First-principles data

According to r2SCAN+rVV10, LiTl2NbS4 [Fddd] has an electron m* (∥ a) of 0.72 m_0, a b-axis electron effective mass of 1.9 m_0 and an electron mass parallel to the c-axis of 3.1 m_0.
At the r2SCAN+rVV10 level, Cl2 F1 Hg1 Rb1 [P2<sub>1</sub>/m, monoclinic] shows an average Bader charge of Rb of 0.89 e, an average Bader charge of Hg of 1.01 e, an average Bader charge of Cl of -0.58 e and an average Bader charge of F of -0.73 e.
At the r2SCAN+rVV10 level, C<sub>12</sub>H<sub>12</sub>Br<sub>2</sub>CdN<sub>4</sub>O<sub>6</sub> [Fdd2, orthorhombic] shows a distance to the convex hull of 473 meV per atom, a cohesive energy of the solid of 4.53 eV atom⁻¹ and a crystallographic density D<sub>x</sub> of 2.25 g/cc.
At the DFT (r2SCAN) level, In3 Mg8 Sn2 [Cmmm, orthorhombic] shows a minimum Mg–Sn interatomic distance of 2.90 Å and a minimum Mg–In interatomic distance of 2.96 Å.